Computed values

According to DFT-r2SCAN, tetragonal Ga2Te5 (space group I4/m) has a K_0 of 19 GPa.
At the r2SCAN+U level, La6Co5TeO18 (space group P21/c) shows a cell volume per atom of 12.2 Å³ per atom.
At the r2SCAN+rVV10 level, cubic CsBr (space group F-43m) shows a magnetic moment of 0.00 μB/atom.
According to rev-vdW-DF2, alpha-GeTe (space group R3m) has a magnetic moment of 0.00 μB/atom.
According to DFT-HSE06, hexagonal YZrO2N (space group P63cm) has a calculated E_gap of 3.23 eV.
According to DFT-r2SCAN, trigonal Y2AgGa3 (space group P3m1) has a shear modulus of 51 GPa and an E-modulus of 126 GPa.
At the DFT-HSE06 level, rhombohedral LiSrF3 (space group R-3c) shows a calculated E_gap of 9.70 eV.
According to r2SCAN+U, orthorhombic Mn3PtO6 (space group Cmmm) has a magnetic moment of 1.12 μB/atom.
According to G0W0 from r2SCAN (with r2SCAN's spin-orbit coupling added), monoclinic RbAuS3 (space group C2/c) has a calculated lowest direct G₀W₀ quasiparticle gap including SOC of 3.49 eV and a calculated difference between the direct and fundamental band gaps (G0W0+SOC) of 0.19 eV.
According to DFT-r2SCAN, tetragonal Ac2O2Te (space group I4/mmm) has a ΔH_f of -3.29 eV per atom.
At the DFT-r2SCAN level, RuO4 (space group C2/c) shows a ΔH_f of -0.68 eV per atom. Measurements on it find a formation enthalpy of -240 kJ/mol (monoclinic, 298 K).
At the PBE+U linear response, Monte Carlo level, layered perovskite Rb2NiF4 (transition: Néel) shows a linear-response Néel temperature T_N of 73 K. When it is measured, the Néel temperature is 91 K.